Simulation summary

formula  case  method  softest optical mode frequency at q = 0 (negative if unstable) [cm^-1]
hcp titanium  under uniaxial strain of +1.5% in the [1-100] direction, other dimensions fixed  DFT-r2SCAN  149.0